Crystal	Symmetry	Functional	Calculated VBM–CBM gap [eV]
monoclinic Tl2Y2UTe6	C2/m, monoclinic	HSE	1.40